Computed values

| Formula | Symmetry | Case | Method | Remark | Highest zone-center phonon frequency [cm⁻¹] | experiment |
|---|---|---|---|---|---|---|
| monoclinic Hg<sub>2</sub>Ca<sub>3</sub>P<sub>4</sub> | C2/m, No. 12 | lattice parameters set to Ca<sub>3</sub>Zn<sub>2</sub>P<sub>4</sub> values | SevenNet-0 (machine-learned potential) | without LO-TO splitting | 398 | - |
| orthorhombic Ru<sub>2</sub>MoW | Pmmm, No. 47 | lattice parameters set to WMoPt<sub>2</sub> values | PET-OMAD-S (machine-learned potential) | without LO-TO splitting | 201 | - |
| tetragonal Pd<sub>4</sub>Ru<sub>2</sub>Sc<sub>3</sub>Zr<sub>3</sub> | I4/mmm, No. 139 | - | SevenNet-l3i5 (machine-learned potential) | without LO-TO splitting | 233 | - |
| hexagonal PdCaO<sub>3</sub> | P6<sub>3</sub>22, No. 182 | - | SevenNet-0 (machine-learned potential) | without LO-TO splitting | 597 | - |
| tetragonal Mo<sub>4</sub>W<sub>5</sub> | I4/mmm, No. 139 | -3% biaxial strain parallel to (100) | EAM (force field) | without LO-TO splitting | 259 | - |
| cubic IrTaSi | F-43m, No. 216 | ε = -4.5% along [111], all other strain components zero | PET-MAD-S 1.6 (machine-learned potential) | without LO-TO splitting | 347 | - |
| cubic PbPdTi<sub>6</sub> | Pm-3, No. 200 | - | r²SCAN | without LO-TO splitting | 329 | - |
| orthorhombic LiSb<sub>3</sub>O<sub>4</sub>Cl<sub>2</sub> | Amm2, No. 38 | +1% biaxial strain parallel to (100) | PBE0 | without LO-TO splitting | 586 | - |
| V2Nb4C3 | P-3m1 | - | PET-OMAD-S (machine-learned potential) | without LO-TO splitting | 641 | - |
| cubic InCoNiSc | F-43m, No. 216 | lattice parameters set to ScIrCoIn values | GAM | without LO-TO splitting | 255 | - |
| tetragonal AuNi<sub>2</sub>La<sub>3</sub> | P4/mmm, No. 123 | lattice parameters set to Y<sub>3</sub>Ni<sub>2</sub>Au values | MACE-MPA-0 (machine-learned potential) | without LO-TO splitting | 127 | - |
| monoclinic gallium monoiodide | C2/m, No. 12 | - | PET-OMAD-S+D3(BJ) (machine-learned potential) | without LO-TO splitting | 328 | - |
| AlFeB2O6 | R-3 | - | HISS | not the ground state; without LO-TO splitting | 1301 | - |
| Ag2HgZrS2TeSe | P1 | - | r²SCAN | without LO-TO splitting | 355 | - |
| cubic IrNbTaHf | F-43m, No. 216 | - | HSE06 | without LO-TO splitting | 209 | - |
| tetragonal Sc<sub>2</sub>Sr<sub>3</sub>O<sub>5</sub>Te | P4/mmm, No. 123 | - | PBEsol | without LO-TO splitting | 741 | - |
| K2SnHfSe4 | P2/m | +3.38% shear strain between [100] and [010] | PET-MAD-S 1.6 (machine-learned potential) | without LO-TO splitting | 190 | - |
| tetragonal zinc gallium telluride | P-42m, No. 111 | - | PBEsol | without LO-TO splitting | 231 | - |
| half-Heusler ZrNiGe | F-43m | - | HSE06 | without LO-TO splitting | 251 | - |
| tetragonal Al<sub>2</sub>InYN<sub>4</sub> | I-4, No. 82 | - | PET-OMAD-S+D3(BJ) (machine-learned potential) | without LO-TO splitting | 691 | - |
| rhombohedral SnMgTe<sub>2</sub> | R-3m, No. 166 | at a pressure of 0.5 GPa | PET-OMAD-S (machine-learned potential) | without LO-TO splitting | 245 | - |
| monoclinic ZnBa<sub>2</sub>O<sub>2</sub>Br<sub>2</sub> | C2/m, No. 12 | - | PBEsol | without LO-TO splitting | 681 | - |
| Ta2Ag | P4/nmm | on the lattice of Ta2Pd | EAM (force field) | without LO-TO splitting | 165 | - |
| rock-salt lead(II) selenide | - | -2.4% [111] uniaxial strain | N12 | without LO-TO splitting | 36 | unstrained PbSe (Fm-3m): zone-centre TO phonon = 44 cm⁻¹ (300 K) |
| orthorhombic Mg<sub>2</sub>Fe | Cmcm, No. 63 | - | SevenNet-0 (machine-learned potential) | without LO-TO splitting | 308 | - |
| Zr2VB4 | Immm | - | PBEsol | without LO-TO splitting | 888 | - |
| LaAl2Si2 | P-3m1 | - | PET-OMAD-S (machine-learned potential) | without LO-TO splitting | 362 | - |
| trigonal copper germanium telluride | P31m, No. 157 | - | PBEsol | without LO-TO splitting | 210 | - |
| orthorhombic SnCdPAs | I2<sub>1</sub>2<sub>1</sub>2<sub>1</sub>, No. 24 | - | LDA | without LO-TO splitting | 327 | - |
| MoP2 | C2/m | +3% biaxial strain in the (001) plane, other dimensions held | r²SCAN | without LO-TO splitting | 412 | - |
| hexagonal Nb<sub>4</sub>N<sub>2</sub>PAs | P-6m2, No. 187 | - | MACE-MPA-0 (machine-learned potential) | without LO-TO splitting | 432 | - |
| rhombohedral PbRb<sub>2</sub>GeBr<sub>6</sub> | R-3, No. 148 | at a pressure of 3 GPa | PBEsol | without LO-TO splitting | 180 | - |